Computed values

Crystal  Space group  Theory  Result
Y2MnO2Se2  P-4m2  DFT-r2SCAN  elastic constant C11 169 GPa; elastic constant C12 42.9 GPa; elastic constant C13 43.8 GPa; elastic constant C33 110 GPa; elastic constant C44 25.4 GPa; elastic constant C66 47.9 GPa
Hf₃TaC₂As₂  P3m1  DFT-r2SCAN  elastic constant C11 311 GPa; elastic constant C12 110 GPa; elastic constant C13 138 GPa; elastic constant C33 357 GPa; elastic constant C44 168 GPa; elastic constant C14 -1.4 GPa